Within DFT (PBEsol), substitutional Pt neighboring a lattice vacancy in fcc gold (in the lowest form on its migration path) (remark: a rival form or path lies close; this method missed its lab check) is found to have a lowest principal elastic dipole moment (positive sign: defect expands the lattice) of -9.9 eV, a second-largest principal component of the elastic dipole tensor (positive if the defect expands the lattice) of -9.7 eV and an elastic dipole tensor, max. principal value (> 0 for expansion) of -9.7 eV.
Within HSE06 hybrid DFT, a Hf atom occupying an Al lattice site in sapphire (alumina) (in its lowest form at each charge) (remark: not checked against measurements) is found to have a lowest principal value of the force dipole tensor at defect charge q = +1, Fermi level at the top of the valence band (positive when it dilates the crystal) of 14.9 eV, a median eigenvalue of P_ij for q = +1 and E_F = E_v (positive = lattice expansion) of 14.9 eV and a maximum eigenvalue of the elastic dipole tensor P_ij for q = +1 and E_F = E_VBM (positive = expansive) of 19.4 eV.
A Ta vacancy in WC-type tantalum nitride was studied in RPBE (remark: not checked against measurements), where its lowest principal elastic dipole moment (positive sign: defect expands the lattice) equals -20.3 eV, its second-largest principal component of the elastic dipole tensor (positive if the defect expands the lattice) equals -1.7 eV and its elastic dipole tensor, max. principal value (> 0 for expansion) equals -1.7 eV.
Within HSE06 hybrid DFT, a P atom occupying a C lattice site neighboring the H interstitial in 4H-silicon carbide (P63mc, #186) (in its lowest form at each charge) (remark: not checked against measurements) is found to have a lowest principal value of the force dipole tensor at defect charge q = 0 (positive when it dilates the crystal) of 19.6 eV, an intermediate principal elastic dipole component, charge 0 (sign convention: positive = expansive) of 19.9 eV and a largest principal value of the elastic dipole tensor in charge state 0 (positive for lattice expansion) of 22.0 eV.